Computed values

r2SCAN+rVV10 run on tetragonal (P42/nmc) HfO2 with Sc on 3.12% of the cation sites and H on 1.56% of the anion sites, stress-free, one quasi-random Hf31ScO63H cell finished: effective coordination number of H = 2.4, mean bond distance of H to its bonded neighbours = 2.093 Å
r2SCAN molecular dynamics run on Si(100)-(2×1) surface with all dimers doubly occupied by Br (one per dimer atom), one impact of a neutral 25 eV Ar atom, incident along the normal, on a line that passes 0.93 Å from Br 2.1 Å above the top and 0.70 Å from Si at the top, slab at 0 K (remark: not checked against measurements; one trajectory, not a mean) finished: reflected Ar kinetic energy = 2.05 eV, E_f/Ei of the scattered Ar = 8.2 %, Ar reflection angle (from the surface normal) = 36 degrees, angle between the incident and final velocities of the scattered Ar = 144 degrees
r2SCAN+rVV10 run on TiN(111) surface with a full O monolayer at bulk-continuation N sites, one in three O present as O-H, reaction O-H* + MoOCl4 → O-MoCl4(OH)*, 0.93 nm² cell (remark: this method missed its lab check on barriers; includes a rearrangement of the surface) finished: activation energy from the adsorbed state = 0.32 eV
r2SCAN-D4//ωB97X-D3(BJ) run on PN(g) + e⁻ → P⁻(g) + N(g), parent molecule: phosphorus mononitride (remark: not checked against measurements) finished: thermochemical threshold Eth(0 K) = 5.12 eV
r2SCAN-D4/SMD//B3LYP-D4 run on the aqueous oxidation of the Si-H bond of Si(SiH3)(NH2)(OH)-H (a cluster model of silicon with nitrogen) by H2O2, 3 further explicit waters, etchant at 1 mol/L, multistep oxidation (remark: this method missed its lab check) finished: reactant-complex free energy at 25 °C, referenced to the free reactants = 18.6 kJ mol⁻¹, ΔG_TS1 referenced to the separate reactants (Si–O bond making and H transfer, T = 25 °C) = 39.7 kJ mol⁻¹, Gibbs free energy at 25 °C of adduct intermediate Int1 referenced to the infinitely separated reactants = 41.6 kJ mol⁻¹, Gibbs free energy change from the isolated reactants to the second transition state (involving 3 H transfers) at 25 °C = 32.9 kJ mol⁻¹, second-intermediate free energy referenced to the free reactants (adduct, 25 °C) = -24.2 kJ mol⁻¹, Gibbs energy of the third transition state relative to the separated reactants (H-O forms, Si-H breaks, O-O breaks and 2 H transfers, 25 °C) = 10.3 kJ/mol
hybrid DFT (HSE06) run on N-site As substitutional in a freestanding hexagonal BN sheet (remark: the conduction band edge is a weakly bound state; such values missed their lab check) finished: transition level ε(+1/0) measured down from the CBM = 6.28 eV, transition level ε(0/-1) measured down from the CBM = -0.16 eV
scalar-relativistic r2SCAN run on an isolated pair of neutral Al and Mo atoms, lowest electronic state found, relative to the separate atoms (remark: not checked against measurements) finished: potential energy of interaction with the atoms 1.1 Å apart = 66.71 eV, potential energy of interaction with the atoms 1.2 Å apart = 43.28 eV, potential energy of interaction with the atoms 1.3 Å apart = 27.89 eV, potential energy of interaction with the atoms 1.4 Å apart = 17.96 eV, potential energy of interaction with the atoms 1.5 Å apart = 11.49 eV, potential energy of interaction with the atoms 1.6 Å apart = 7.242 eV
r2SCAN+rVV10 run on one Cs atom on defect-free freestanding single-layer 1T-PtSe2 (remark: this method missed its lab check) finished: −ΔE_ads at the most stable site, relative to the free atom = 2.22 eV, energy change on moving one Cs atom from the bulk to its most stable site = -1.44 eV
RPBE run on IrAl (Pm-3m), V_Ir-V_Al divacancy (remark: the same calculation in r2SCAN missed its lab check on diffusion in compounds; a lower path may exist) finished: migration barrier = 2.52 eV, migration barrier relative to the lowest metastable state along the path = 2.27 eV
HSE06 on r2SCAN+rVV10 geometries run on unsupported 6-cation-layer Hf0.5Zr0.5O2 (001) slab cleaved from the tetragonal P42/nmc phase, indexed on a 3.6 × 3.6 × 5.2 Å cell, Hf and Zr in alternate planes, 1×2 cell, bare (remark: this method missed its lab check; it may have no barrier to the lower form; only metastable; the k-mesh can miss a band edge) finished: mean bulk-based ionization potential (IP) of the top and bottom surfaces = 8.94 eV
rev-vdW-DF2//r2SCAN+rVV10 run on amorphous Si3N4 with 4.3 NH2 and 4.3 NH per nm², reaction Ru(dmbd)(CO)3 → RuC9H10O3(NH2)* (in which the surface's Si-N bond parts, with what it took from the surface in brackets; Ru(dmbd)(CO)3 = tricarbonyl(2,3-dimethylbutadiene)ruthenium) at a full inhibitor layer of acetic acid (bound by AcOH + NH2* → C2H3O2* + NH3; 4.3 per nm²), less one molecule per cell,, 1.16 nm² cell (remark: not checked against measurements; its edge-sharing tetrahedra may be unusually reactive; one patch of a glass that a learned potential made; the slab has a lower form) finished: energy of the adsorbed products relative to the separated reactants = -0.41 eV
DFT (r2SCAN) run on amorphous In-Ga-Zn oxide (In:Ga:Zn = 3:1:2), O atom (bonded to 4 In; 2.78 Å from the defect) at interstitial H (charge +1; as a hydroxyl; nearest metals In at 2.4 Å, In at 2.6 Å, In at 2.8 Å, In at 2.9 Å and In at 3.4 Å) (remark: not checked against measurements; a learned potential made the glass; without the cell's charged background, about 0.2 eV higher per unit of positive charge; with the core hole its sign may differ) finished: initial-state ΔBE(O 1s) vs. the O mean in the defect-free film = -0.25 eV, O 1s binding energy shift in the initial-state approximation, relative to the same atom without the defect = -0.32 eV